Computed values

A (001) slab of Ti-Zn-Ga compound Ti2ZnGa3 in Cmmm (ZnGa2-terminated, with Ti2Ga beneath and, on the other side, Ti2Ga-terminated, with ZnGa2 beneath) was studied in r2SCAN meta-GGA, where its averaged surface energy E_surf equals 1.88 J/m² and its directionally averaged mean tensile surface stress f equals 1.8 N/m.
Within r2SCAN with HSE06 band edges, a N_O center in cassiterite (SnO2) (remark: further charges may be stable) is found to have a zero-phonon energy for hole capture at a centre of charge -1 of 2.57 eV, a lattice relaxation energy for hole capture by the -1 charge state of 0.89 eV, a mean phonon energy E_ph for capture of a hole by the -1 charge state of 54 meV, a HR factor S, lower limit (h⁺ capture, charge state -1) of 16.6, a classical barrier for nonradiative hole capture in charge state -1 of 0.79 eV and a luminescence band maximum for radiative capture of a hole by the defect with charge -1 of 1.67 eV.